First-principles data

Formula	Space group	System	Theory	Average volume per atom [Å³ per atom]
zirconium hafnium nickel silicide ZrHfNiSi3	Amm2	-	PET-OMat-S (machine-learned potential)	16.2
BaSrH3Br	C2/m	-	WC	19.0
niobium tungsten oxide Nb3WO8	Pm-3m	uniaxially strained by +0.8% along [111]	r2SCAN+SOC	10.2
Cu2MgSiTe4	I-4	-	r²SCAN	27.8